Computed values

ordered ScAs₀.₈P₀.₂ (space group I4/m, No. 87)
functional: DFT-r2SCAN
compression modulus: 94 GPa

FeTeBr7 (space group P1)
functional: r2SCAN+U+rVV10
elastic constant C45: 0.1 GPa
elastic constant C46: -0.3 GPa
elastic constant C56: -0.1 GPa